* diffusion of the pair of substitutional Si and a vacancy on Ni sites along the Σ7 (321)[-111] symmetric tilt grain boundary in CsCl-type NiAl: RPBE (remark: not checked against measurements; the defect's lowest form includes an antisite, and might come apart) segregation energy relative to the same defect in bulk NiAl (negative = favourable) -1.14 eV
* rutile tin dioxide, W_Sn center, charge +1, spin 1/2, about D2h symmetry, nucleus: O with 1 W at 1.95 Å and 2 Sn at 2.15 Å, 1.95 Å from the atom with the most spin, mean of 2 alike: r²SCAN on HSE06 geometries (remark: sensitive to the k-mesh) electric quadrupole interaction constant eQV_zz/h of O-17 3.72 MHz, atomic spin population (Voronoi partitioning) -0.005 electrons
* reaction HI* → H* + I* on Ru/Si-terminated CsCl-type RuSi(110) precovered with 5.1 I per nm², periodic surface cell of 0.97 square nanometres: r²SCAN+rVV10//rev-vdW-DF2 (remark: the same calculation in rev-vdW-DF2 missed its lab check on clean surfaces' barriers; the layer rearranges into a higher form than its reference, and a lower one may exist) activation energy of the reverse reaction from the separately adsorbed products 0.48 eV
* hydroxylated monoclinic HfO2(-111), with 2.3 terminal OH, 2.3 bridging OH and 2.3 H2O per nm², surface O atom (bonded to H and Hf, and to Ga of the adsorbate; level with the adsorbate-free surface's top heavy atom) beside the adsorbed product of the step O-H* + GaMe3 → O-GaMe2* + CH4, coverage 0.76 per nm²: r²SCAN+rVV10 (remark: the product may have lower forms) O–H bond length 0.97 Å, O–Hf bond length 2.18 Å, O–Ga(ads) bond length 1.92 Å
* wurtzite aluminum nitride (space group P63mc, hexagonal), Hf_Al-Zr_Al, charge 0, spin 1, about Cs symmetry, nucleus: Al with 4 N at 1.86 to 1.90 Å, 3.2 Å from the atom with the most spin, mean of 2 alike: r²SCAN on HSE06 geometries (remark: the ground state is unsure) atomic spin population (Voronoi partitioning) 0.005 electrons
* pristine InP(110), surface P atom (bonded to H and 3 In; 0.4 Å below the adsorbate-free surface's top heavy atom) beside the adsorbed product of the step NH3 → NH2* + H* (NH3 dissociates at a bond to H), 0.68 nm⁻² coverage: HSE06 ΔSCF on r²SCAN+rVV10 geometries (remark: its lab check passed, but had no case like this; the product may have lower forms) P 2p3/2 BE (vs. E_vac of the adsorbate-free surface, one-point calibration to experiment) 134.03 eV, P 2p3/2 CLS relative to the substrate component 0.69 eV
* pristine In0.5Ga0.5As(110), F atom (bonded to C; one of 6 alike) of intact adsorbed hexafluoroacetylacetone (enol), 0.69 nm⁻² coverage: HSE06 ΔSCF on r²SCAN+rVV10 geometries (remark: its lab check passed, but had no case like this; the alloy is an ordered stand-in) F 1s BE (vs. E_vac of the adsorbate-free surface, one-point calibration to experiment) 692.60 eV
* an antiparallel bilayer of MoGe2N4 sliding from AbBcBbA BaAcAaB to AbBcBbA CbBaBbC stacking, sites lettered from the bottom, anions in capitals: r²SCAN+rVV10 lattice constant (fixed at the monolayer value) 2.996 Å
* tetragonal lead titanate (space group P4mm, tetragonal), Cd_Ti center, Δμi = 0 for all elements, relative to the elemental phases: r²SCAN with HSE06 band edges (remark: not checked against measurements) formation energy (EF = Eg/2) 6.51 eV, lowest-formation-energy charge state at midgap -2 e
* amorphous In-Ga-Zn oxide (In:Ga:Zn = 2:3:1), O atom (bonded to 1 In and 2 Ga; to 1 In, 2 Ga and 1 Zn without the defect; 3.01 Å from the defect) at interstitial H (charge +1; as a hydroxyl; nearest metals Ga at 2.4 Å, Ga at 2.6 Å, In at 2.7 Å, Ga at 2.8 Å and Ga at 3.0 Å): r2SCAN (remark: not checked against measurements; a learned potential made the glass; without the cell's charged background, about 0.2 eV higher per unit of positive charge; with the core hole its sign may differ) O 1s BE shift (initial state only) vs. mean O BE of the defect-free film 0.13 eV, initial-state O 1s core-level binding energy shift relative to the same atom in the defect-free structure -0.28 eV
* B-tantalum pentoxide, Sn_Ta center: HSE06 (remark: the carriers may be the host's own; a charge may not be stable; the host's gap is unsure; not checked against measurements) (+/0) donor level above the valence band 0.60 eV, (+/0) donor level below the conduction band 4.15 eV
* clean bixbyite In2O3(111) surface, N atom (bonded to 2 C and Hf; one of 2 alike) of intact adsorbed Hf(NEtMe)4, 0.56 nm⁻² coverage: r²SCAN ΔSCF on r²SCAN+rVV10 geometries (remark: its lab check passed, but had no case like this) N 1s BE (vs. E_vac of the adsorbate-free surface, one-point calibration to experiment) 402.71 eV